Computed values

formula & system & method & remark & result \\
\hline
Al(111)/wz-Al₀.₆₇Sc₀.₃₃N(0001)/Al(111) heterostructure under short-circuit conditions & 8 cation planes thick, ordered alloy with zigzag chains of the rarer cation, fcc Al strained to fit the film, abrupt single-domain model, polarized from bottom to top, with one N moved from the film's outermost layer into the electrode at the bottom interface, one per 55 Å², neutral cell, planes counted from the interface that the polarization points away from & r2SCAN+rVV10 & not checked against measurements; an electrode reconstructed & DOS at the Fermi level in cation layer 1 0.047 per eV per cation; DOS at the Fermi level in cation layer 2 0.0041 per eV per cation; DOS at the Fermi level in cation layer 3 0.00058 per eV per cation; DOS at the Fermi level in cation layer 4 0.00010 per eV per cation; DOS at the Fermi level in cation layer 5 0.00015 per eV per cation; DOS at the Fermi level in cation layer 6 0.00058 per eV per cation \\
wurtzite-structured Zn₀.₆₇Mg₀.₃₃O(0001) thin film with zirconium (0001) top and bottom electrodes shorted together & 8 cation planes, ordered zigzag-chain alloy, hcp Zr strained to match the film, single-domain, plane count beginning at the interface the polarization points away from & r2SCAN+rVV10 & not checked against measurements; an interface reacted & DOS at the Fermi level in cation layer 1 0.15 per eV per cation; DOS at the Fermi level in cation layer 2 0.016 per eV per cation; DOS at the Fermi level in cation layer 3 0.010 per eV per cation; DOS at the Fermi level in cation layer 4 0.0068 per eV per cation; DOS at the Fermi level in cation layer 5 0.0034 per eV per cation; DOS at the Fermi level in cation layer 6 0.0031 per eV per cation \\
a shorted capacitor of polar (Pca21) ZrO2 (001) between Pt(110) electrodes & 8 cation planes thick, fcc Pt strained to fit the film, abrupt single-domain model, polarization counted from cubic fluorite, polarized from bottom to top, with one O moved from the film's outermost layer into the electrode at the top interface, one per 80 Å², neutral cell, planes counted from the interface that the polarization points away from & r2SCAN+rVV10 & not checked against measurements; the electrode is strained by up to 5.3%; an electrode reconstructed; the defect may be spread over several sites & DOS at the Fermi level in cation layer 1 0.028 per eV per cation; DOS at the Fermi level in cation layer 2 0.0020 per eV per cation; DOS at the Fermi level in cation layer 3 0.00012 per eV per cation; DOS at the Fermi level in cation layer 4 9.8e-06 per eV per cation; DOS at the Fermi level in cation layer 5 1.8e-05 per eV per cation; DOS at the Fermi level in cation layer 6 0.00026 per eV per cation \\
tetragonal (P4mm) PbZr₀.₅Ti₀.₅O₃(001) sandwiched between short-circuited Cr(001) electrodes & 16 cation planes thick, ending in (Zr,Ti)O2 below and PbO above, ordered alloy, bcc Cr strained to fit the film, abrupt single-domain model, polarized away from the top interface, planes counted from the interface that the polarization points away from & r2SCAN+rVV10 & not checked against measurements & DOS at the Fermi level in cation layer 1 0.23 per eV per cation; DOS at the Fermi level in cation layer 2 0.082 per eV per cation; DOS at the Fermi level in cation layer 3 0.030 per eV per cation; DOS at the Fermi level in cation layer 4 0.0096 per eV per cation; DOS at the Fermi level in cation layer 5 0.0045 per eV per cation; DOS at the Fermi level in cation layer 6 0.0081 per eV per cation \\
a shorted capacitor of polar (Pca21) Hf0.5Zr0.5O2 (001) between O-ended RuO2(100) electrodes & 8 cation planes thick, ordered alloy, rutile RuO2 strained to fit the film, abrupt single-domain model, polarization counted from cubic fluorite, with 1/2 O removed and 1/2 F added for each outermost cation at its top interface, polarized away from the top interface, planes counted from the interface that the polarization points away from & r2SCAN+rVV10 & not checked against measurements & DOS at the Fermi level in cation layer 1 0.029 per eV per cation; DOS at the Fermi level in cation layer 2 0.0013 per eV per cation; DOS at the Fermi level in cation layer 3 0.00013 per eV per cation; DOS at the Fermi level in cation layer 4 1e-05 per eV per cation; DOS at the Fermi level in cation layer 5 1.3e-05 per eV per cation; DOS at the Fermi level in cation layer 6 0.00016 per eV per cation \\
orthorhombic (Pca2_1) Hf₀.₅Zr₀.₅O₂(001) ferroelectric capacitor with Ti-terminated TiN(111) electrodes at zero bias & 8 cation planes thick, ordered alloy, rock-salt TiN strained to fit the film, abrupt single-domain model, polarization counted from cubic fluorite, with Nb in place of all the outermost cations and 1/2 O added for each outermost cation at its top interface, polarized away from the top interface, planes counted from the interface that the polarization points away from & r2SCAN+rVV10 & not checked against measurements; the film became distorted at an interface & DOS at the Fermi level in cation layer 1 0.35 per eV per cation; DOS at the Fermi level in cation layer 2 0.013 per eV per cation; DOS at the Fermi level in cation layer 3 0.0011 per eV per cation; DOS at the Fermi level in cation layer 4 0.00015 per eV per cation; DOS at the Fermi level in cation layer 5 0.00051 per eV per cation; DOS at the Fermi level in cation layer 6 0.0084 per eV per cation \\
a shorted capacitor of polar (Pca21) Hf0.5Zr0.5O2 (001) between Ti(0001) electrodes & 8 cation planes thick, ordered alloy, hcp Ti strained to fit the film, abrupt single-domain model, polarization counted from cubic fluorite, planes counted from the interface that the polarization points away from & r2SCAN+rVV10 & not checked against measurements; the film became distorted at an interface & DOS at the Fermi level in cation layer 1 0.13 per eV per cation; DOS at the Fermi level in cation layer 2 0.010 per eV per cation; DOS at the Fermi level in cation layer 3 0.0012 per eV per cation; DOS at the Fermi level in cation layer 4 0.00021 per eV per cation; DOS at the Fermi level in cation layer 5 0.00073 per eV per cation; DOS at the Fermi level in cation layer 6 0.0078 per eV per cation \\
Mo(110)/wz-Al₀.₆₇Sc₀.₃₃N(0001)/Mo(110) heterostructure under short-circuit conditions & 8 cation planes thick, ordered alloy with zigzag chains of the rarer cation, bcc Mo strained to fit the film, single domain, with Si in place of all the outermost cations at its top interface, polarized toward the top interface, planes counted from the interface that the polarization points away from & r2SCAN+rVV10 & not checked against measurements & DOS at the Fermi level in cation layer 1 0.041 per eV per cation; DOS at the Fermi level in cation layer 2 0.0041 per eV per cation; DOS at the Fermi level in cation layer 3 0.00052 per eV per cation; DOS at the Fermi level in cation layer 4 7.9e-05 per eV per cation; DOS at the Fermi level in cation layer 5 0.00015 per eV per cation; DOS at the Fermi level in cation layer 6 0.00081 per eV per cation \\
shorted capacitor of tetragonal (P42/nmc) HfO2 (100) between O-ended IrO2(100) electrodes & 8 cation planes thick, clamped to the polar phase's lattice, pseudocubic indices, fourfold axis in the plane along the polar phase's long axis, rutile IrO2 strained to fit the film, abrupt single-domain model, planes counted from an interface, mean of both sides & r2SCAN+rVV10 & not checked against measurements; the electrode is strained by up to 5.1%; the film didn't stay uniform, so its phase and any polarization are only the starting ones; an electrode reconstructed & DOS at the Fermi level in cation layer 1 0.046 per eV per cation; DOS at the Fermi level in cation layer 2 0.0030 per eV per cation; DOS at the Fermi level in cation layer 3 0.00027 per eV per cation; DOS at the Fermi level in cation layer 4 2.5e-05 per eV per cation \\
capacitor at V = 0 (film: wurtzite Ga₀.₆₇Sc₀.₃₃N (0001), both electrodes: IrAl (001) with Ir termination) & 8 cation planes thick, ordered alloy with zigzag chains of the rarer cation, CsCl-type IrAl strained to fit the film, abrupt single-domain model, planes numbered from the interface P points away from & r2SCAN+rVV10 & not checked against measurements & DOS at the Fermi level in cation layer 1 0.033 per eV per cation; DOS at the Fermi level in cation layer 2 0.0031 per eV per cation; DOS at the Fermi level in cation layer 3 0.00051 per eV per cation; DOS at the Fermi level in cation layer 4 0.00011 per eV per cation; DOS at the Fermi level in cation layer 5 0.00028 per eV per cation; DOS at the Fermi level in cation layer 6 0.0033 per eV per cation \\
short-circuited Ru(0001)/ZrO₂(111)/Ru(0001) capacitor with a polar Pca2_1 film & 6 cation planes thick, hcp Ru strained to fit the film, abrupt single-domain model, polarization counted from cubic fluorite, with 1/2 F added for each outermost cation at its top interface, polarized toward the top interface, planes counted from the interface that the polarization points away from & r2SCAN+rVV10 & not checked against measurements; the film became distorted at an interface & DOS at the Fermi level in cation layer 1 0.085 per eV per cation; DOS at the Fermi level in cation layer 2 0.0045 per eV per cation; DOS at the Fermi level in cation layer 3 0.00023 per eV per cation; DOS at the Fermi level in cation layer 4 0.00015 per eV per cation; DOS at the Fermi level in cation layer 5 0.0026 per eV per cation; DOS at the Fermi level in cation layer 6 0.064 per eV per cation \\
short-circuited MIM structure (insulator: wurtzite AlN(0001), electrodes: IrAl(110)) & 8 cation planes thick, CsCl-type IrAl strained to fit the film, abrupt single-domain model, polarized from bottom to top, with one N vacancy in the outermost layer at the bottom interface, one per 83 Å², neutral cell, planes counted from the interface that the polarization points away from & r2SCAN+rVV10 & not checked against measurements; the electrode is strained by up to 5.8%; an electrode reconstructed & DOS at the Fermi level in cation layer 1 0.0055 per eV per cation; DOS at the Fermi level in cation layer 2 0.00059 per eV per cation; DOS at the Fermi level in cation layer 3 5.8e-05 per eV per cation; DOS at the Fermi level in cation layer 4 1.1e-05 per eV per cation; DOS at the Fermi level in cation layer 5 3.7e-05 per eV per cation; DOS at the Fermi level in cation layer 6 0.00028 per eV per cation \\
short-circuited W(110)/HfO₂(001)/W(110) capacitor with a polar Pca2_1 film & 8 cation planes thick, bcc W strained to fit the film, abrupt single-domain model, polarization counted from cubic fluorite, with 1/2 O removed for each outermost cation at its top interface, polarized away from the top interface, planes counted from the interface that the polarization points away from & r2SCAN+rVV10 & not checked against measurements & DOS at the Fermi level in cation layer 1 0.24 per eV per cation; DOS at the Fermi level in cation layer 2 0.0098 per eV per cation; DOS at the Fermi level in cation layer 3 0.00054 per eV per cation; DOS at the Fermi level in cation layer 4 4.9e-05 per eV per cation; DOS at the Fermi level in cation layer 5 5.7e-05 per eV per cation; DOS at the Fermi level in cation layer 6 0.00063 per eV per cation \\
slab of hexagonal wurtzite Al₀.₇₅Y₀.₂₅N(0001) in contact on both sides with the B-terminated surface of short-circuited ZrB₂(0001) electrodes & 8 cation planes thick, ordered alloy with zigzag chains of the rarer cation, AlB₂-type ZrB₂ strained to fit the film, abrupt single-domain model, planes numbered from the interface P points away from & r2SCAN+rVV10 & not checked against measurements; the electrode is strained by up to 5.6% & DOS at the Fermi level in cation layer 1 0.0094 per eV per cation; DOS at the Fermi level in cation layer 2 0.00047 per eV per cation; DOS at the Fermi level in cation layer 3 4.7e-05 per eV per cation; DOS at the Fermi level in cation layer 4 2.2e-05 per eV per cation; DOS at the Fermi level in cation layer 5 9.7e-05 per eV per cation; DOS at the Fermi level in cation layer 6 0.00048 per eV per cation \\
short-circuited Mo(110)/ZrO₂(001)/Mo(110) capacitor with a polar Pca2_1 film & 8 cation planes thick, bcc Mo strained to fit the film, abrupt single-domain model, polarization counted from cubic fluorite, with 1/2 O removed and 1/2 N added for each outermost cation at its top interface, polarized toward the top interface, planes counted from the interface that the polarization points away from & r2SCAN+rVV10 & not checked against measurements & DOS at the Fermi level in cation layer 1 0.10 per eV per cation; DOS at the Fermi level in cation layer 2 0.0072 per eV per cation; DOS at the Fermi level in cation layer 3 0.00045 per eV per cation; DOS at the Fermi level in cation layer 4 6.9e-05 per eV per cation; DOS at the Fermi level in cation layer 5 0.00028 per eV per cation; DOS at the Fermi level in cation layer 6 0.0035 per eV per cation \\
short-circuited Re(0001)/Hf₀.₅Zr₀.₅O₂(111)/Re(0001) capacitor with a polar Pca2_1 film & 6 cation planes thick, ordered alloy, hcp Re strained to fit the film, abrupt single-domain model, polarization counted from cubic fluorite, planes counted from the interface that the polarization points away from & r2SCAN+rVV10 & not checked against measurements & DOS at the Fermi level in cation layer 1 0.051 per eV per cation; DOS at the Fermi level in cation layer 2 0.0028 per eV per cation; DOS at the Fermi level in cation layer 3 0.00015 per eV per cation; DOS at the Fermi level in cation layer 4 0.00032 per eV per cation; DOS at the Fermi level in cation layer 5 0.0049 per eV per cation; DOS at the Fermi level in cation layer 6 0.10 per eV per cation \\